[DSH] orthorhombic GaB₄P₅ (space group Imm2, No. 44): theoretical width of the largest electronic gap close to E_F = 1.018 eV, theoretical electronic gap between occupied and empty levels = 1.018 eV
[GW (G0W0 from r²SCAN)] wolframite-type scandium tantalate (space group P2/c, No. 13): theoretical width of the largest electronic gap close to E_F = 6.073 eV, theoretical electronic gap between occupied and empty levels = 6.073 eV